DFT results

Q: What does r2SCAN give for Mg9InAl2 (P4/mmm)?
A: The reflectance dip wavelength is 630 nm and the R at the reflectance dip is 82 %.